Within SevenNet-l3i5 (machine-learned potential), CPbSSn (R3m, no. 160) (remark: doubtful: it includes the strain energy of another functional's geometry) is found to have a formation energy of 0.48 eV per atom. GeO8SiSn2 (C2, no. 5) was studied in DFT-PBE (remark: doubtful: it includes the strain energy of another functional's geometry), where its formation energy equals -1.71 eV per atom. Within DFT (r2SCAN), La2NbO8Ta (C2, no. 5) is found to have a formation energy of -3.53 eV per atom. C2Mn13Y3 (P6/mmm, no. 191) was studied in DFT-PBE, where its formation energy equals 0.02 eV per atom. Within optB88-vdW, STeW (R3m, no. 160) is found to have a formation energy of -0.42 eV per atom. Within MACE-MPA-0 (machine-learned potential), ScNbO4 (P21) is found to have a formation energy of -3.14 eV per atom. Within revTPSS, germanium carbide (P3m1, no. 156) (remark: doubtful: it includes the strain energy of another functional's geometry) is found to have a formation energy of 0.28 eV per atom. Ge2NbNiSi2 (C2, no. 5) was studied in DFT (r2SCAN), where its formation energy equals 0.08 eV per atom.